Computed values

formula; system; theory; Nb···F separation in the bond undergoing cleavage [Å]; Mayer bond order of the breaking Nb–F bond; Si···Cl separation in the bond undergoing cleavage [Å]; Mayer bond order of the breaking Si–Cl bond; Nb-Cl distance (forming bond) [Å]; Nb–Cl Mayer bond order (forming bond)
the transition state of the gas-phase ligand exchange NbF5 + SiCl(CH3)3 → NbClF4 + SiF(CH3)3; singlet path; ωB97X-D3(BJ); 2.03; 0.44; 2.56; 0.41; 2.46; 0.67